vdW-DF-cx predicts that ZrTa$_{2}$Nb$_{2}$N$_{5}$ (R$\bar{3}$m, rhombohedral) has an energy of formation of -1.52 eV per atom.

revPBE predicts that MgSnAs$_{2}$ (P3m1, trigonal) has an energy of formation of -0.26 eV per atom.

SevenNet-l3i5 (machine-learned potential) predicts that MgCuO2 (P4/nmm) (remark: doubtful: it includes the strain energy of another functional's geometry) has an energy of formation of -1.33 eV per atom.

DFT-r2SCAN predicts that ordered WSe$_{0.25}$Te$_{1.75}$ (Pm, monoclinic) (remark: doubtful: it includes the strain energy of another functional's geometry) has an energy of formation of -0.16 eV per atom.